We ran r²SCAN on the Rh_{Ni} defect in nickel disilicide (NiSi₂) in Fm-3m, #225 (remark: not checked against measurements) and found that its principal value of the isotropic elastic dipole tensor, P (positive = expansive) is 5.1 eV.
When the Geᵢ defect in diamond cubic elemental silicon (lowest-energy configuration for each charge state) is calculated with r²SCAN, the isotropic elastic dipole in charge state +2 with the Fermi level at the VBM (positive for lattice expansion) is 9.8 eV.
We ran r²SCAN on the F_{N} defect in osbornite (titanium mononitride) (remark: not checked against measurements) and found that its principal value of the isotropic elastic dipole tensor, P (positive = expansive) is 8.1 eV.
We ran PBEsol on the Cd_{Nb} defect in niobium metal (Nb) in Im-3m, #229 (remark: this method missed its lab check) and found that its principal value of the isotropic elastic dipole tensor, P (positive = expansive) is 1.9 eV.
When interstitial F in fcc Ir in Fm-3m (in the lowest form on its migration path) is calculated with r²SCAN (remark: the same calculation in PBEsol missed its lab check), the principal value of the isotropic elastic dipole tensor, P (positive = expansive) is 33.4 eV.
When the Liᵢ defect in alpha-calcium difluoride (at the energy minimum of the migration path) is calculated with HSE06 (remark: not checked against measurements), the isotropic elastic dipole in charge state +1 with the Fermi level at the VBM (positive for lattice expansion) is 3.6 eV.
We ran PBEsol on the Y_{Ni} defect in fcc nickel (remark: the same calculation in RPBE missed its lab check) and found that its principal value of the isotropic elastic dipole tensor, P (positive = expansive) is 18.0 eV.
We ran r²SCAN on the W_{Ta} defect in tantalum metal (Ta) in Im-3m, #229 (remark: the same calculation in PBEsol missed its lab check) and found that its principal value of the isotropic elastic dipole tensor, P (positive = expansive) is -3.1 eV.